Calculated properties

When the point defect Li_i in Na2Li(NH2)3 (P4_2/m) is calculated with DD-RSH-CAM, the donor level (+/0) above Ev is 6.17 eV and the donor level (+/0) below Ec is 0.03 eV. We ran HSE on the point defect N_O in Au2O(SeO3)2 (Pba2) (4c (0.12, 0.62, 0.36)) and found that its acceptor level (0/-) above Ev is 2.04 eV and its acceptor level (0/-) below Ec is 0.95 eV. We ran r²SCAN on the (B_Si + F_i) complex in α-quartz SiO2 (remark: B_Si–F_i(0) can rearrange into a lower defect; B_Si–F_i can rearrange into a lower defect) and found that its acceptor level (0/-) above Ev is 2.84 eV. When the point defect Ti_Ta in KNaNdTaO5 (P4/nmm) is calculated with HSE (remark: 4f levels left out), the transition level (+/-) above Ev is 1.15 eV and the transition level (+/-) below Ec is 3.82 eV. We ran HSE on Ga on Ag's site in AgGaS2 (Pna21) (remark: further charges may be stable) and found that its transition level (2+/0) above Ev is 1.50 eV and its transition level (2+/0) below Ec is 0.89 eV. When the point defect N_S in Sc2SeS2 (Immm) is calculated with r2SCAN with HSE06 band edges, the acceptor level (0/-) above Ev is 0.14 eV and the acceptor level (0/-) below Ec is 1.98 eV. When the point defect As_Se in Ag2SiSe3 (P2_1/c) (Wyckoff position 4e at (0.34, 0.18, 0.02)) is calculated with HSE, the acceptor level (0/-) above Ev is 0.68 eV and the acceptor level (0/-) below Ec is 1.00 eV. We ran HSE on Mg on Hf's site next to Ti on Hf's site in HfO2 (Pca21) (remark: Mg_Hf–Ti_Hf(-4) may not be converged) and found that its transition level (3-/4-) above Ev is 5.56 eV and its transition level (3-/4-) below Ec is 0.53 eV. When the point defect Sn_Bi in Sr2Bi2O7 (Imma) (Wyckoff position 4d (0.25, 0.25, 0.75)) is calculated with HSE, the transition level (+/-) above Ev is 0.77 eV and the transition level (+/-) below Ec is 0.90 eV. When the point defect Vac_Zn in ZnInAlO4 (Cmcm) is calculated with DD-RSH-CAM (remark: further charges may be stable), the transition level (2+/0) above Ev is 0.93 eV, the transition level (2+/0) below Ec is 3.95 eV, the acceptor level (0/-) above Ev is 2.58 eV, the acceptor level (0/-) below Ec is 2.31 eV, the double acceptor level (-/2-) above Ev is 2.92 eV and the double acceptor level (-/2-) below Ec is 1.97 eV. We ran HSE on the point defect Cr_Cu in tetragonal Cu2S (remark: further charges may be stable) and found that its donor level (+/0) above Ev is 0.64 eV and its donor level (+/0) below Ec is 1.09 eV. We ran DD-RSH-CAM on the point defect Rh_Si in sinoite (Si2ON2) and found that its transition level (3+/+) above Ev is 0.38 eV, its transition level (3+/+) below Ec is 7.75 eV, its donor level (+/0) above Ev is 1.86 eV, its donor level (+/0) below Ec is 6.27 eV, its acceptor level (0/-) above Ev is 3.42 eV and its acceptor level (0/-) below Ec is 4.71 eV.